## monoclinic scandium titanium carbide Sc₅TiC₄ (space group C2/m, #12)
DFT-r2SCAN results
logarithmic volume derivative of the magnetic moment: 0.38
incompressibility K: 116 GPa

## triclinic C₂₀H₁₇NO (space group P-1, #2)
r2SCAN+rVV10 results
average Bader charge of C: 0.08 e
average Bader charge of H: 0.05 e
average Bader charge of O: -1.19 e
average Bader charge of N: -1.29 e